Au₄NBr (P4̄3m) by revPBE -> ΔE_f 0.60 eV/atom
W2MoO9 (Cmmm) by DFT (PBE) (remark: doubtful: it includes the strain energy of another functional's geometry) -> ΔE_f -2.02 eV/atom
ordered Sn₀.₁Si₀.₉ (I4̄m2) by LAK (remark: doubtful: it includes the strain energy of another functional's geometry) -> ΔE_f 0.08 eV/atom
Ca₂TiZrO₆ (P4/mmm) by DFT (LDA) (remark: doubtful: it includes the strain energy of another functional's geometry) -> ΔE_f -3.44 eV/atom
HfTa₂Fe (P4/mmm) by PET-OMat-S (machine-learned potential) -> ΔE_f -0.02 eV/atom
CoNiIn (P3m1) by DFT (LDA) (remark: doubtful: it includes the strain energy of another functional's geometry) -> ΔE_f 0.08 eV/atom
Zn₂NCl (P3m1) by AM05 -> ΔE_f -0.41 eV/atom
LaCdGa (P6̄m2) by DFT (PBE) (remark: doubtful: it includes the strain energy of another functional's geometry) -> ΔE_f -0.45 eV/atom
In2Al2AsSb3 (Pmm2) by DFT (PBEsol) -> ΔE_f -0.12 eV/atom
Pb₂SbVO₆ (Pmm2) by SCAN (remark: doubtful: it includes the strain energy of another functional's geometry) -> ΔE_f -1.70 eV/atom
ordered Ta₁.₅Nb₀.₅Se₅ (Cm) by MACE-MPA-0 (machine-learned potential) -> ΔE_f -0.43 eV/atom
SnSSe (P6₃mc) by DFT (r2SCAN) (remark: doubtful: it includes the strain energy of another functional's geometry) -> ΔE_f -0.11 eV/atom
ordered HgS₀.₅Se₀.₅ (Pmc2₁) by DFT (PBEsol) (remark: doubtful) -> ΔE_f -0.18 eV/atom
α-titanium(II) oxide by DFT (r2SCAN) (remark: doubtful: it includes the strain energy of another functional's geometry) -> ΔE_f -2.75 eV/atom; vs lab value: formation enthalpy -542.7 kJ/mol (monoclinic, 298 K)
PbGeSTe (Pmmn) by PET-OMAD-S (machine-learned potential) -> ΔE_f -0.30 eV/atom
Li₂AsBiO₆ (R3) by DFT (PBE) (remark: doubtful: it includes the strain energy of another functional's geometry) -> ΔE_f -1.37 eV/atom
ordered GaAs₀.₂₅Sb₀.₇₅ (Amm2) by PET-MAD-S 1.6 (machine-learned potential) -> ΔE_f -0.27 eV/atom
InB2P3 (Fmm2) by rev-vdW-DF2 -> ΔE_f 0.20 eV/atom
PdNiSi₂ (Pm) by DFT (r2SCAN) (remark: doubtful: it includes the strain energy of another functional's geometry) -> ΔE_f -0.47 eV/atom
TaReS₂Se₂ (P3m1) by DFT (LDA) (remark: doubtful: it includes the strain energy of another functional's geometry) -> ΔE_f -0.68 eV/atom
Ba₂N (dibarium nitride) (R3̄m) by rev-vdW-DF2 -> ΔE_f -0.58 eV/atom
K₃TaV₂O₉ (P4/mmm) by DFT (PBEsol) -> ΔE_f -2.37 eV/atom
HgMg₅Te₆ (Cm) by PET-MAD-S 1.6 (machine-learned potential) -> ΔE_f -0.94 eV/atom
Ti₂TaWRu₄ (P4/mmm) by PET-OMat-S (machine-learned potential) -> ΔE_f -0.35 eV/atom